According to r²SCAN+rVV10, GeSiSe3 (P-31m) has a width of the photon-energy range with hyperbolic dispersion of 0.08 eV and an average interband ε₂ between 800 and 2500 nm of 4.9.
According to r2SCAN meta-GGA, Ca4Ag5Zn2 (P2/m) has a width of the photon-energy range with hyperbolic dispersion of 0.00 eV and an average interband ε₂ between 800 and 2500 nm of 33.